First-principles data

Within r2SCAN meta-GGA, Y₄CTe₂S [P2/m] (remark: metallic, and in good metals electrons carry most of the heat) is found to have a bulk/shear modulus ratio of 1.49, a longitudinal speed of sound of 5.21 km s⁻¹, a sound velocity vT (shear mode) of 3.10 km s⁻¹, an average sound velocity of 3.44 km s⁻¹, a θD of 356 K and a minimum phonon thermal conductivity of 0.77 W/(m·K).
La₃Ni₃Zn [Cmcm] was studied in r2SCAN meta-GGA, where its avg. Bader vol. (La) equals 23.6 Å³, its avg. Bader vol. (Ni) equals 19.2 Å³ and its avg. Bader vol. (Zn) equals 18.7 Å³.
Within r2SCAN+rVV10, YbUPo4 [Imm2] is found to have a formation energy from the elements of -0.9 eV per atom.
Within r2SCAN meta-GGA, AcAlF₆ [R3̄m] is found to have an average Bader charge of Al of 2.64 e, an average Bader charge of Ac of 2.56 e and an average Bader charge of F of -0.87 e.
Within r2SCAN meta-GGA, La3Pt8Sn [R3m] is found to have an imaginary part of the interband dielectric function at 3 eV of 17 and an imaginary part of the interband dielectric function at 5 eV of 9.1.
Ba3BiAs [Cmmm] was studied in r2SCAN+rVV10, where its reflectivity at 450 nm equals 38 %, its reflectivity at 550 nm equals 33 %, its reflectivity at 633 nm equals 31 % and its reflectivity at 650 nm equals 31 %.
Within r2SCAN meta-GGA, BaAg2Zn5 [Immm] is found to have an avg. Bader vol. (Ba) of 26.5 Å³, an avg. Bader vol. (Ag) of 22.8 Å³ and an avg. Bader vol. (Zn) of 18.0 Å³.
Within r2SCAN meta-GGA, Ag2Zn7 [Cmcm] is found to have an average Bader charge of Ag of -0.34 e and an average Bader charge of Zn of 0.10 e.
W₂FeIr₉ [P4/mmm] was studied in r2SCAN meta-GGA, where its minimum W–Ir interatomic distance equals 2.65 Å, its first-neighbor distance r(Ir–Ir) equals 2.71 Å and its minimum Fe–Ir interatomic distance equals 2.73 Å.
Within r2SCAN meta-GGA, Ba₂Ir₂Ga [C2/c] is found to have a minimum Ir–Ga interatomic distance of 2.62 Å, a first-neighbor distance r(Ir–Ir) of 2.62 Å and a minimum Ba–Ir interatomic distance of 3.15 Å.
Within r2SCAN meta-GGA, TaNb₂W [F4̄3m] is found to have a calculated band gap including spin-orbit coupling of 0.00 eV.
Within r2SCAN meta-GGA, Ca₂AgO₂(AsO₄) [Cmc2₁] is found to have a volume of 15 Å^3/atom.
Ca₃Y₃Pt₄ [Amm2] was studied in r2SCAN meta-GGA, where its DOS at EF equals 0.64 per eV per atom.
Rb₂FeGeF₆ [Immm] was studied in r2SCAN+U, where its energy above the convex hull equals 146 meV per atom and its mass density equals 4.32 g/cm^3.
CaFe₂(SeO₃)₄ [P1] was studied in r2SCAN+U, where its Weiss temperature θW equals -57 K.
CaLaMgAl2Si3O12(OH) [P21/m] was studied in HSE06 hybrid DFT, where its calculated band gap Eg equals 6.9 eV.
In₇Br₉ [Pa3̄] was studied in r2SCAN+rVV10, where its average Bader charge of In equals 0.83 e and its average Bader charge of Br equals -0.65 e.
Within r2SCAN+rVV10, CaEuBr4 [P2/m] is found to have a net magnetic moment μ of 1.2 μ_B/atom.
Within r2SCAN meta-GGA, the 119Sn Mössbauer spectrum of Ag4In3Sn [Pmm2] is found to have a Sn isomer shift δ (vs. CaSnO₃ or SnO₂) of 2.55 mm/s, a Sn quadrupole splitting of -0.53 mm/s, a tin electric field gradient (Vzz) of 6.33 ×10²¹ V/m² and an EFG asymmetry parameter η at the Sn site of 0.21.
Within r2SCAN meta-GGA, GaRuO₄ [P2₁/c] is found to have a spacing between the uppermost valence band and the next one of like spin of 0.00 eV.
Within r2SCAN meta-GGA, Sr₂Ir₄SnSb₃ [P4̄m2] is found to have a volume of 22 Å^3/atom.
Within r2SCAN meta-GGA, Dy3CoAlS7 [P63] is found to have an electron occupation of the 5d subshell per dysprosium atom of 1.8, an electron occupation of the 3d subshell per cobalt atom of 7.4, an occupied Co 3d band centre relative to the VBM of -2.50 eV, an electron occupation of the 3p subshell per aluminum atom of 1.6, an electron occupation of the 3p subshell per sulfur atom of 4.8 and an occupied S 3p band centre relative to the VBM of -2.68 eV.
Within r2SCAN meta-GGA, Mn₂Co₄GaGe [R3̄m] (remark: metallic, and in good metals electrons carry most of the heat) is found to have a bulk/shear modulus ratio of 1.89, a longitudinal speed of sound of 6.26 km s⁻¹, a sound velocity vT (shear mode) of 3.49 km s⁻¹, an average sound velocity of 3.88 km s⁻¹, a θD of 513 K and a minimum phonon thermal conductivity of 1.5 W/(m·K).
Ba₆Rh₅O₁₅ [R32] was studied in r2SCAN meta-GGA, where its logarithmic derivative of the magnetic moment with respect to volume equals 10.7 and its K equals 90.4 GPa.